monoclinic Ga2SY6 in P2_1/c was studied in DFT (r2SCAN), where its V/N equals 27 Å³/atom.
Within DFT (r2SCAN), La2PtCu3Al4 in P-4m2 is found to have a V/N of 19 Å³/atom.
RbTl3U2S6 in C2/m was studied in r2SCAN+rVV10, where its V/N equals 28 Å³/atom.
Ca3Th2HfAs6 in C2/m was studied in r2SCAN+rVV10, where its V/N equals 26 Å³/atom.
Within DFT (r2SCAN), cubic Mn2TaTi in Fm-3m is found to have a V/N of 14 Å³/atom.
triclinic Cl6CoIr in P1 was studied in r2SCAN+U+rVV10, where its V/N equals 22 Å³/atom.
orthorhombic Bi2K2NaSc in Ibam was studied in r2SCAN+rVV10, where its V/N equals 36 Å³/atom.
monoclinic PoRb2Se2V in C2/m was studied in r2SCAN+rVV10, where its V/N equals 36 Å³/atom.
monoclinic Cl8PtS2 in P2_1/c was studied in r2SCAN+rVV10, where its V/N equals 24 Å³/atom.
ThOI in R-3m was studied in r2SCAN+rVV10, where its V/N equals 26 Å³/atom.
BaNbO2(AsO4) in P21/c was studied in DFT (r2SCAN), where its V/N equals 16 Å³/atom.
Within r2SCAN+U, rhombohedral Br4FPu2 in R-3m is found to have a V/N of 29 Å³/atom.